DFT results

Crystal	Case	Functional	Remark	Lower limit of log10 of the uptake rate on W(110) over that on SiO2 (150 °C)	Upper limit of log10 of the uptake rate on W(110) over that on SiO2 (150 °C)
pristine W(110) compared to a-SiO2 with a surface OH density of 4.1 per nm²	initial uptake of trichloro(cyclopentadienyl)hafnium after the inhibitor acetic acid (100 Pa; a layer with a one-molecule gap in each cell wherever it stays), precursor partial pressure 10 Pa	transition-state theory on optB88-vdW//r2SCAN+rVV10 (no better than guessing on published processes)	r2SCAN+rVV10 missed its lab check on sticking probabilities; first steps on ideal surfaces, not a film's selectivity; one patch of a glass that a learned potential made; the limits are for a further step that takes 1 s or no time; the slab has a lower form; this approach missed its lab check on selectivity; uptake on SiO2 may be too low; uptake on W(110) is rough	-34.6	-28.4